First-principles data

optB88-vdW//rev-vdW-DF2 gives the reaction AlH(CH3)2* → AlH(CH3)* + CH3* on Al-terminated θ-CuAl2(001) precovered with 3.8 (Cp) per nm² (slab cell with a surface area of 1.83 nm²) (remark: this method puts whole depositions too far uphill; the surface itself rearranges; an adsorbed state may be short-lived; the search may have missed a lower arrangement of the layer) a reaction energy (each species adsorbed separately) of 1.08 eV.
r²SCAN + transition-state theory gives an H interstitial in amorphous In-Ga-Sn-Zn-O with atomic ratio In:Ga:Sn:Zn = 2:1:1:2 (averaged over samples) (remark: a learned potential made the glass; the activation energy is too high, to judge by measurements on In-Ga-Zn oxides) a log10 of the defect's diffusivity in cm²/s (charge +1, at 100 °C) of -17.8, a log10 of the defect's diffusivity in cm²/s (charge +1, at 200 °C) of -14.3, a log10 of the defect's diffusivity in cm²/s (charge +1, at 300 °C) of -12.0 and a log10 of the defect's diffusivity in cm²/s (charge +1, at 400 °C) of -10.5.